DFT results

NiAs-type MoN [P63/mmc]; DFT (LDA); ρ 9.49 g/cm3; D(E_F) 0.44 per eV per atom; vs measured: MoN (hexagonal): density 9.2 g/cm³ (298 K)
TcLiNaO4 [Imma]; DFT-r2SCAN; enthalpy of formation -1.8 eV atom⁻¹
LiTcO(PO4) [Cmme]; DFT-r2SCAN; atomic volume 11 Å³/atom
Cs2Zn3N2S [P-1]; DFT-r2SCAN; ρ 4.31 g/cm3
FeMn2F6 [P42/mnm]; r2SCAN+U; enthalpy of formation -2.8 eV atom⁻¹
CoV2B2 [Cmmm]; DFT-PBE; calculated electronic band gap 0.0 eV
FeB3O6 [P63/m], double counting: following, kelvin: 600; PBEsol+DMFT at 600 K, paramagnetic; band gap of the paramagnetic state from DMFT 4.2 eV; largest PM-state long-lived site magnetic moment along one axis calculated with DMFT 4.7 μ_B; largest equal-time local moment ⟨m_z²⟩^(1/2) from dynamical mean-field theory (DMFT) 4.75 μ_B
LiGa [P63/mmc]; DFT-r2SCAN; ρ 4.15 g/cm3; cohesive energy (E_coh) 2.46 eV atom⁻¹; D(E_F) 0.15 per eV per atom
CrFeO3 [R3c]; r2SCAN+U; energy gain of the FM state over the most stable alternative spin configuration -140 meV per magnetic atom
VNiF4 [I-4m2]; r2SCAN+U; maximum local magnetic moment 2.26 μ_B; magnetic polarization J 0.00 T; energy gain of the FM state over the most stable alternative spin configuration -15 meV per magnetic atom
W3Nb2K4O16 [Fmm2]; DFT-r2SCAN; enthalpy of formation -2.5 eV atom⁻¹
PaCe5 [I41/amd]; DFT-r2SCAN; net spin moment 0.0 μB per atom
In2CuPtMg2 [C2]; DFT-PBE; net spin moment 0.0 μB per atom
Fe2Sr2O5 [Fmmm]; r2SCAN+U; enthalpy of formation -2.4 eV atom⁻¹; vs measured: Fe2Sr2O5 (Ima2): formation enthalpy -509.6 kcal/mol (298 K)
NiGd2Si2 [Cmcm]; DFT-r2SCAN; ρ 7.05 g/cm3; energy above the convex hull of competing phases 20 meV/atom; cohesive energy (E_coh) 5.20 eV atom⁻¹; D(E_F) 0.65 per eV per atom
Pb2TeBr2 [P-3m1]; DFT-HSE06; calculated min. direct gap 2.24 eV